Calculated properties

formula & case & theory & remark & stable charge with the Fermi level at the VBM of amorphous In2O3 [e] & stable charge with the Fermi level at the CBM of amorphous In2O3 [e] \\
\hline
interstitial O near the interface of amorphous HfO2 on amorphous In2O3 & 0.3 Å into the amorphous HfO2 from interface 2, bonded to 1 Hf + 2 O at charge +2, bonded to 3 Hf at charge -2 & DFT-r2SCAN & one site in one model; shallow levels aren't counted; includes a wider rearrangement of the stack; its depth differs with its charge & 0.00 & -2 \\